lambda-Ta2O5 by r²SCAN+rVV10 -> formation energy -3.10 eV/atom [experiment: Ta2O5 (phase not stated): formation enthalpy = -2091.6 kJ/mol (298 K)]
Nb2MoOs (space group Fm-3m, cubic) by r2SCAN -> formation energy -0.32 eV/atom